According to mTASK, U2CuNiP4 in P-4m2 (1 + 1 superlattice) has a magnetic moment of 0.47 Bohr magnetons per atom.